Computed values

monoclinic hafnium oxide (P21/c, monoclinic), La_Hf–V_O, on the O site with 3 Hf neighbours at a mean 2.08 Å, net spin 1 μB at charge 0 and 0 μB at charge -1 by r2SCAN (remark: such values missed their lab check) -> Franck–Condon shift dFC in charge state 0, from the geometry of charge state -1 0.89 eV, S (q = 0, from the q = -1 geometry) 26, 1D effective phonon energy ħΩ, charge 0, 0/-1 CCD 27 meV, Franck–Condon shift dFC in charge state -1, from the geometry of charge state 0 0.82 eV, S (q = -1, from the q = 0 geometry) 25, 1D effective phonon energy ħΩ, charge -1, 0/-1 CCD 25 meV
alpha-alumina, V_O center, net spin 0 μB at charge 0 and 1 μB at charge -1 by HISS (remark: one charge is never the lowest (negative U); such values missed their lab check) -> Franck–Condon shift dFC in charge state 0, from the geometry of charge state -1 2.02 eV, S (q = 0, from the q = -1 geometry) 45, 1D effective phonon energy ħΩ, charge 0, 0/-1 CCD 39 meV, 1D effective phonon energy ħΩ, charge -1, 0/-1 CCD 37 meV, photoluminescence linewidth at 0 K for recombination of a valence-band hole with the defect in charge state -1 0.73 eV
InGaZnO4 (IGZO) (P2/m, monoclinic), O_i center, with its cations ordered, net spin 1 μB at charge -1 and 0 μB at charge -2 by r2SCAN (remark: one charge is never the lowest (negative U); such values missed their lab check) -> Franck–Condon shift dFC in charge state -1, from the geometry of charge state -2 0.90 eV, S (q = -1, from the q = -2 geometry) 31, 1D effective phonon energy ħΩ, charge -1, -1/-2 CCD 23 meV, Franck–Condon shift dFC in charge state -2, from the geometry of charge state -1 1.43 eV, S (q = -2, from the q = -1 geometry) 47, 1D effective phonon energy ħΩ, charge -2, -1/-2 CCD 27 meV
β-Si3N4 (P63/m), vanadium (V, which isn't a vacancy) on Si's site, net spin 0 μB at charge +1 and 1 μB at charge 0 by r2SCAN (remark: such values missed their lab check) -> Franck–Condon shift dFC in charge state +1, from the geometry of charge state 0 0.62 eV, S (q = +1, from the q = 0 geometry) 6.7, 1D effective phonon energy ħΩ, charge +1, +1/0 CCD 81 meV, Franck–Condon shift dFC in charge state 0, from the geometry of charge state +1 0.65 eV, S (q = 0, from the q = +1 geometry) 7.0, 1D effective phonon energy ħΩ, charge 0, +1/0 CCD 83 meV
diamond cubic silicon, Y_Si center, net spin 1 μB at charge 0 and 0 μB at charge -1 by HISS (remark: such values missed their lab check) -> Franck–Condon shift dFC in charge state 0, from the geometry of charge state -1 0.13 eV, S (q = 0, from the q = -1 geometry) 11, 1D effective phonon energy ħΩ, charge 0, 0/-1 CCD 12 meV, Franck–Condon shift dFC in charge state -1, from the geometry of charge state 0 0.11 eV, S (q = -1, from the q = 0 geometry) 7.2, 1D effective phonon energy ħΩ, charge -1, 0/-1 CCD 16 meV
quartz (silica) (P3221, trigonal), Hf_Si–V_O, net spin 1 μB at charge +1 and 0 μB at charge 0 by HISS (remark: one charge is never the lowest (negative U); such values missed their lab check) -> Franck–Condon shift dFC in charge state +1, from the geometry of charge state 0 1.54 eV, S (q = +1, from the q = 0 geometry) 38, 1D effective phonon energy ħΩ, charge +1, +1/0 CCD 34 meV, Franck–Condon shift dFC in charge state 0, from the geometry of charge state +1 1.70 eV, S (q = 0, from the q = +1 geometry) 35, 1D effective phonon energy ħΩ, charge 0, +1/0 CCD 43 meV
alpha-gallium nitride, Si_N center, net spin 1 μB at charge +2 and 2 μB at charge +1, in a metastable form at charge +1 by HSE06 (remark: it has rearranged away from the named sites; one charge is never the lowest (negative U); the same atoms are lower as another defect; such values missed their lab check) -> Franck–Condon shift dFC in charge state +2, from the geometry of charge state +1 0.67 eV, S (q = +2, from the q = +1 geometry) 26, 1D effective phonon energy ħΩ, charge +2, +2/+1 CCD 21 meV, Franck–Condon shift dFC in charge state +1, from the geometry of charge state +2 0.77 eV, S (q = +1, from the q = +2 geometry) 28, 1D effective phonon energy ħΩ, charge +1, +2/+1 CCD 24 meV
4H-silicon carbide, Pd_Si center, on the hexagonal site of Si, net spin 3 μB at charge -1 and 2 μB at charge -2 by HSE06 (remark: such values missed their lab check) -> Franck–Condon shift dFC in charge state -1, from the geometry of charge state -2 0.26 eV, S (q = -1, from the q = -2 geometry) 3.8, 1D effective phonon energy ħΩ, charge -1, -1/-2 CCD 56 meV, Franck–Condon shift dFC in charge state -2, from the geometry of charge state -1 0.26 eV, S (q = -2, from the q = -1 geometry) 3.8, 1D effective phonon energy ħΩ, charge -2, -1/-2 CCD 57 meV
wurtzite aluminum nitride, N_Al center, net spin 0 μB at charge 0 and 1 μB at charge -1, in a metastable form at charge 0 by HSE06 (remark: a lower electronic state was found; such values missed their lab check) -> Franck–Condon shift dFC in charge state 0, from the geometry of charge state -1 1.12 eV, S (q = 0, from the q = -1 geometry) 22, 1D effective phonon energy ħΩ, charge 0, 0/-1 CCD 45 meV, Franck–Condon shift dFC in charge state -1, from the geometry of charge state 0 1.08 eV, S (q = -1, from the q = 0 geometry) 22, 1D effective phonon energy ħΩ, charge -1, 0/-1 CCD 43 meV
ordered Hf0.5Zr0.5O2 (Pc, monoclinic), Cu_Hf center, net spin 3 μB at charge +2 and 4 μB at charge +1, in a metastable form at charge +1 by HSE06 (remark: the same atoms are lower as another defect; one charge is never the lowest (negative U); such values missed their lab check) -> Franck–Condon shift dFC in charge state +2, from the geometry of charge state +1 1.16 eV, S (q = +2, from the q = +1 geometry) 33, 1D effective phonon energy ħΩ, charge +2, +2/+1 CCD 30 meV, Franck–Condon shift dFC in charge state +1, from the geometry of charge state +2 1.20 eV, S (q = +1, from the q = +2 geometry) 38, 1D effective phonon energy ħΩ, charge +1, +2/+1 CCD 27 meV
β-Ga2O3 (C2/m), C on O's site, on the O site with 3 Ga neighbours at a mean 1.87 Å, net spin 0 μB at charge 0 and 1 μB at charge -1 by DD-r²SCAN (remark: such values missed their lab check) -> Franck–Condon shift dFC in charge state 0, from the geometry of charge state -1 1.62 eV
C (Fd-3m), Hg on C's site, net spin 3 μB at charge +1 and 2 μB at charge 0 by HSE06 (remark: the spin is unsure; such values missed their lab check) -> Franck–Condon shift dFC in charge state +1, from the geometry of charge state 0 0.14 eV, S (q = +1, from the q = 0 geometry) 3.8, 1D effective phonon energy ħΩ, charge +1, +1/0 CCD 38 meV, Franck–Condon shift dFC in charge state 0, from the geometry of charge state +1 0.14 eV, S (q = 0, from the q = +1 geometry) 3.7, 1D effective phonon energy ħΩ, charge 0, +1/0 CCD 39 meV